First-principles data

Task: estimate the LAK with a full core hole on r2SCAN geometries result for an O atom (neighbours Ga at 1.86 Å (which has 5 O), Ga at 1.87 Å (5 O), Ga at 1.94 Å (5 O); 2.64 Å from the defect) at an O vacancy (charge 0; the missing O was bonded to 1 In, 1 Ga and 1 Zn; nearest metals In at 2.3 Å, Zn at 2.3 Å, Ga at 2.6 Å, Ga at 2.6 Å and Zn at 3.2 Å) in a-In–Ga–Zn–O with cation ratio In:Ga:Zn = 1:4:1 (broadening = 1 eV, energy calibrated to expt. ZnO peak) (remark: not checked against measurements; a learned potential made the glass; it may ionize in a larger cell; includes a lasting rearrangement of the glass).
Answer: peak cross-section of the O K-edge absorption (1st of 3 peaks) 1.18 Mb, peak cross-section of the O K-edge absorption (2nd of 3 peaks) 0.51 Mb and peak cross-section of the O K-edge absorption (3rd of 3 peaks) 1.10 Mb

Q: What does r2SCAN give for the recoil ejection of MoF from the surface of surface obtained by adding 7.6 F atoms per nm² to bare Mo(100) (whole MoF group kicked away from the surface along its normal, ligands shared with neighbours included, 9 Mo-Mo, 1 Mo-F and 1 F-Mo surface bonds, Mo 1.52 Å below the topmost atom, 0.79 nm² slab cell at 0 K) (remark: this method missed its lab check on differences between elements' cohesive energies)?
A: The frozen-atom removal energy (to take neutral MoF far away with every atom frozen) is 7.80 eV.

Q: What does ωB97M-V/SMD//B3LYP-D4 give for the aqueous oxidation of the Si-C bond of Si(OSiH3)2(OH)-CH3 (a cluster model of a low-k organosilicate) by H2O2 (3 further explicit waters, etchant at 1 mol/L, multistep oxidation) (remark: this method missed its lab check; in ωB97M-V/SMD it lies below a neighboring minimum, so is no barrier from that side)?
A: The Gibbs energy of the first transition state relative to the separated reactants (Si-O forms and 2 H transfers, 25 °C) is 97.7 kJ/mol.

Task: estimate the LDA on r2SCAN+rVV10 geometries result for a slab model of the tetragonal ZrO$_2$ (110) surface (P42/nmc, free-standing, 8 cation layers) (indices for (a, b, c) = (3.6, 3.6, 5.2) Å, 2 H$_2$O(ads) per 26 Å² on each side) (remark: the same calculation in r2SCAN+rVV10 missed its lab check; the bare film is only metastable).
Answer: energy change from the bare film (per H2O taken up, negative if favorable) -2.236 eV

Q: What does r2SCAN+rVV10//rev-vdW-DF2 give for the reaction SiH3CH3* → CH3* + SiH3* on Si-terminated NiSi2(111) precovered with 9.5 Cl per nm² (1.15 nm² cell) (remark: the same calculation in rev-vdW-DF2 missed its lab check on clean surfaces' barriers; the barrier may be too high, as the path starts above the reactants' lowest state; the surface itself rearranges; the layer rearranges into a higher form than its reference, and a lower one may exist)?
A: The energy of the transition state relative to the gas-phase reactant is 3.12 eV and the energy of the transition state less that on the clean surface, both relative to the gas is 1.82 eV.

Q: What does r2SCAN+rVV10 on r2SCAN geometries give for Ti interstitial in hydrogenated amorphous silicon carbonitride (a-SiCN:H, 21 at.% H) (ground-state site in each structural model, averaged over models) (remark: not checked against measurements; the glass is a bond-switching model; the guest binds to a flaw of the glass in some cells; inside a band)?
A: The transition level above valence band (+4/+2) is -0.65 eV.

Q: What does r2SCAN+rVV10 give for the removal of one surface atom as WI5(g) on clean W(110) surface after uptake of 10.6 I atoms/nm² (0.85 nm² slab cell) (remark: not checked against measurements; a rebuilt layer, which a real surface needn't reach; an upper bound)?
A: The removal energy (at the easiest site found, with any ligands taken from the surface) is 2.71 eV.

Task: estimate the PBEsol result for the H interstitial at the Si-terminated NiSi$_2$(111)–N-terminated TiN(111) coincidence interphase boundary (solute coverage 1 atom per 0.88 nm², 7:12 coincidence cell, 10.9° rotation, TiN strained -2.8% and -2.8%) (remark: the same calculation in r2SCAN missed its lab check; an idealized interface, with no sites tried inside the TiN; the conductor would break within itself first; the fracture surfaces are metastable).
Answer: Rice-Wang change in the work of separation per solute atom (negative if embrittling) (solute on the TiN fracture surface) -1.37 eV